Simulation summary

Calculations on CeYCl₅ (cerium yttrium chloride) (space group P2₁/m, #11) with r²SCAN+U yield an electron effective mass along [010] of 5.7 mₑ.
Calculations on LiScO₂ (lithium scandium oxide) (space group I4₁/amd, #141) with r2SCAN yield an electron effective mass in the ab plane of 0.56 mₑ and an electron effective mass along the c axis of 2.3 mₑ.
Calculations on Cu₂MnSnTe₄ (copper manganese tin telluride) (space group I4̄2m, #121) with r²SCAN+rVV10 yield an electron effective mass in the ab plane of 0.22 mₑ and an electron effective mass along the c axis of 0.24 mₑ.
With r2SCAN, we obtain for NaMgF3 (space group Cmcm) an effective electron mass in the a direction of 0.54 mₑ, an electron effective mass along [010] of 0.55 mₑ and an electron effective mass along the c axis of 0.56 mₑ.
Calculations on InBrCl₄ (space group C2/c, #15) with r²SCAN+rVV10 yield an electron mass in a direction 5° away from the perpendicular to the b–c plane of 3.6 mₑ, an electron m* at 5° relative to the c axis of 7.8 mₑ and an electron effective mass along [010] of 18 mₑ.
Calculations on Sr2CaSb2 (space group P-3m1) with r²SCAN+rVV10 yield an electron effective mass in the ab plane of 0.48 mₑ and an electron effective mass along the c axis of 0.35 mₑ.
With r²SCAN+rVV10, we obtain for CuCrO₄ (copper chromium oxide) (space group Imma, #74) an effective electron mass in the a direction of 1.8 mₑ.
With r2SCAN, we obtain for Sr₂Zn₇F₁₈ (strontium zinc fluoride) (space group P1̄, #2) an effective mass m_n* for electrons 12° away from [101] of 0.51 mₑ and a m_e* perpendicular to that axis of 0.49 mₑ.
Calculations on C10H11NOS (space group P-1) with r²SCAN+rVV10 yield an electron effective mass along a direction 5° from [100] of 1.6 mₑ, a m_e* at 5° from the (010) plane normal of 4.0 mₑ and a m_e* (4° from c*) of 38 mₑ.
With r²SCAN+rVV10, we obtain for Cs4PbO4 (space group P21/c) a m_e* (2° from c*) of 0.53 mₑ, an electron effective mass along [010] of 0.54 mₑ and an electron effective mass along a direction 2° from [100] of 0.58 mₑ.
With r2SCAN, we obtain for Ra3OsO7 (space group P4/mbm) an electron effective mass in the ab plane of 1.5 mₑ and an electron effective mass along the c axis of 2.9 mₑ.
With r²SCAN+rVV10, we obtain for CsCu₂NbTe₄ (cesium copper niobium telluride) (space group Pna2₁, #33) an electron effective mass along the c axis of 1.0 mₑ, an electron effective mass along [010] of 5.2 mₑ and an effective electron mass in the a direction of 5.4 mₑ.
Calculations on Sc₂O₂Se (space group Fddd, #70) with r2SCAN yield an electron effective mass along the c axis of 0.70 mₑ, an electron effective mass along [010] of 1.6 mₑ and an effective electron mass in the a direction of 1.6 mₑ.
With r2SCAN, we obtain for YScSe₃ (yttrium scandium selenide) (space group Cmcm, #63) an effective electron mass in the a direction of 0.40 mₑ, an electron effective mass along the c axis of 0.79 mₑ and an electron effective mass along [010] of 0.90 mₑ.
With r2SCAN, we obtain for Mg3SeS2 (space group Cc) an electron m* at 30° relative to the c axis of 0.26 mₑ, an electron effective mass along [010] of 0.26 mₑ and an electron mass in a direction 30° away from the perpendicular to the b–c plane of 0.26 mₑ.
Calculations on ordered Cs₀.₅Rb₀.₅BCl₄ (space group P3̄, #147) with r²SCAN+rVV10 yield an electron effective mass in the ab plane of 0.48 mₑ and an electron effective mass along the c axis of 0.44 mₑ.
With r²SCAN+U, we obtain for V₅O₄(BO₃)₂ (space group P2₁2₁2, #18) an effective electron mass in the a direction of 3.1 mₑ, an electron effective mass along the c axis of 15 mₑ and an electron effective mass along [010] of 41 mₑ.
Calculations on LiAgAt2 (space group P3m1) with r²SCAN+rVV10 yield an electron effective mass in the ab plane of 0.17 mₑ and an electron effective mass along the c axis of 0.20 mₑ.
With r²SCAN+rVV10, we obtain for CsGaPu₂Cl₈ (cesium gallium plutonium chloride) (space group P2/m, #10) an electron effective mass along the c axis of 9.7 mₑ and an electron effective mass along [010] of 13 mₑ.
With r²SCAN+rVV10, we obtain for NH₄TiOF₃ (space group Pma2, #28) an electron effective mass along the c axis of 1.3 mₑ and an effective electron mass in the a direction of 1.4 mₑ.
Calculations on Tl2ZrSe3 (space group P21/m) with r²SCAN+rVV10 yield an electron effective mass along [010] of 0.42 mₑ, an effective mass m_n* for electrons 2° away from [101̄] of 2.2 mₑ and an effective mass m_n* for electrons 17° away from [101] of 20 mₑ.
Calculations on LaPSe₄ (space group P2₁/m, #11) with r²SCAN+rVV10 yield an electron effective mass along [010] of 0.44 mₑ, an electron effective mass along a direction 7° from [100] of 1.1 mₑ and a m_e* (7° from c*) of 2.2 mₑ.
With r²SCAN+rVV10, we obtain for Sr₅CaBr₁₂ (strontium calcium bromide) (space group C2/m, #12) an effective electron mass in the a direction of 0.35 mₑ, an electron effective mass along [010] of 0.35 mₑ and an out-of-plane (⊥ ab) electron effective mass m* of 0.40 mₑ.
With r2SCAN, we obtain for KCu₂(SO₄)₂(OH)·H₂O (space group Cm, #8) an electron effective mass along [010] of 15 mₑ.
With r²SCAN+rVV10, we obtain for Pb2(C2O4)Br2 (space group C2/m) an electron effective mass along [010] of 1.5 mₑ and an effective electron mass in the a direction of 3.4 mₑ.
Calculations on KLiYF5 (space group P21/c) with r2SCAN yield an electron effective mass along [010] of 0.65 mₑ, an effective mass m_n* for electrons 4° away from [101] of 0.67 mₑ and an effective mass m_n* for electrons 3° away from [101̄] of 0.72 mₑ.
With r2SCAN, we obtain for Na2H2S (space group I4/mmm) an electron effective mass in the ab plane of 0.60 mₑ and an electron effective mass along the c axis of 0.30 mₑ.
With r²SCAN+U, we obtain for MnIn₂O₅ (manganese indium oxide) (space group Pnma, #62) an electron effective mass along [010] of 0.34 mₑ, an effective electron mass in the a direction of 1.8 mₑ and an electron effective mass along the c axis of 1.8 mₑ.
With r²SCAN+rVV10, we obtain for Rb3UNp3Se8 (space group R-3m) an electron effective mass in the ab plane of 3.5 mₑ.
Calculations on ZnAu2(SO4)4 (space group Fdd2) with r2SCAN yield an effective electron mass in the a direction of 4.7 mₑ and an electron effective mass along the c axis of 17 mₑ.
Calculations on LuCl₃ (lutetium chloride) (space group R3̄, #148) with r²SCAN+rVV10 yield an electron effective mass in the ab plane of 1.3 mₑ and an electron effective mass along the c axis of 8.9 mₑ.
Calculations on ZnGe(PO₄)₂ (space group C2/m, #12) with r2SCAN yield an electron effective mass along [010] of 0.41 mₑ, an effective mass m_n* for electrons 5° away from [101] of 0.45 mₑ and an effective mass m_n* for electrons 5° away from [101̄] of 0.51 mₑ.